Computed values

When Pr3 Sn1 (space group Pm3̄m) is calculated with HSE06, the mean atomic volume is 30.9 Å^3/atom. We ran SevenNet-l3i5+D3(BJ) (machine-learned potential) on SnAu2F8 (space group P-1) and found that its mean atomic volume is 15.8 Å^3/atom.